Simulation summary

When the point defect Cu_Ni in NiSe (space group R-3m) (1 in 14) is calculated with DFT-r2SCAN, the density of states N(E) averaged over approximately E_F ± 0.4 eV is 0.732 states/eV per atom.
When the point defect Vac_P^{0} in GaZn2BaP (space group I4mm) (25-atom cell) is calculated with DFT-PBEsol, the density of states N(E) averaged over approximately E_F ± 0.4 eV is 0.288 states/eV per atom.
We ran DFT-r2SCAN on the point defect C_N in Ga2NAs (space group R3m) (1 in 7) (remark: doubtful) and found that its density of states N(E) averaged over approximately E_F ± 0.4 eV is 0.119 states/eV per atom.
When TaMo4 (space group I4/mmm) is calculated with HSEsol, the density of states N(E) averaged over approximately E_F ± 0.4 eV is 0.346 states/eV per atom.
We ran HSE12s on the point defect Vac_Cu^{0} (next to 1 Co and 5 Cu) in ordered Ta0.5Nb0.5CoCu (space group Cm) (36-atom cell) and found that its density of states N(E) averaged over approximately E_F ± 0.4 eV is 0.726 states/eV per atom.
We ran DFT-r2SCAN on the point defect Sc_Pt^{0} (next to 1 Al, 5 Ga and 3 Sc) in ordered ScPtGa1.5Al0.5 (space group Cm) (32-atom cell) and found that its density of states N(E) averaged over approximately E_F ± 0.4 eV is 0.410 states/eV per atom.
When the point defect Vac_Zr^{0} (site 1 of 3) in NbZr3HfN5 (space group R3m) (30-atom cell) is calculated with BEEF-vdW, the density of states N(E) averaged over approximately E_F ± 0.4 eV is 0.334 states/eV per atom.
We ran DFT-r2SCAN on the point defect Vac_W^{0} (site 1 of 3) in ordered Ta0.2Nb0.8W (space group P4/mmm) (40-atom cell) and found that its density of states N(E) averaged over approximately E_F ± 0.4 eV is 0.754 states/eV per atom.